Crystal; Space group; Functional; Result; experiment
alpha-B6O; -; derived from r2SCAN and from diffusion Monte Carlo on cohesion (with LDA's fixed nodes); E_coh/V (DMC) 0.865 eV/Å³; -
rock-salt KCl; Fm-3m; r²SCAN; "ρ 1.99 g/cm³; signed distance to the hull of all other phases (positive above) -341 meV/atom; cohesive energy 3.31 eV/atom"; density 1.99 g/cm³ (300 K), cohesive energy 3.2 eV per atom